Zr at the Σ11 (113)[1-10] symmetric tilt grain boundary in fcc Al, substituting on the most compressed Al site, one solute atom per 0.93 nm² | r²SCAN (remark: this method missed its lab check; may depend on the cell's size) | segregation energy relative to a substitutional site in bulk Al (negative = favorable segregation) -0.13 eV